Simulation summary

distorted, bare (100) slab of cubic TaN, surface Ta atom (bonded to 5 N and H, and to C of the adsorbate; 0.6 Å below the adsorbate-free surface's top heavy atom) beside intact adsorbed AlMe2(OiPr), coverage = 0.65/nm2 by PBEsol ΔSCF on r2SCAN+rVV10 geometries (remark: its lab check passed, but had no case like this; the thin slab distorts; the surface is metastable, as it has a lower form; the slab is probably too thin, so it may be 0.4 eV off) -> Ta 4f7/2 BE shift from the substrate signal -0.18 eV
H-passivated AlN(0001), reaction GaCl(g) + H* → GaHCl* (insertion in a surface bond) at a surface Al atom, H on 3 of every 4 surface atoms, 1.00 nm² slab cell by rev-vdW-DF2//r2SCAN+rVV10 (remark: not checked against measurements; other bonds change too) -> reaction energy relative to the separated reactants -2.00 eV